First-principles data

With HSE06, we obtain for cubic potassium hexahydridosilicate a calculated band gap of 3.13 eV.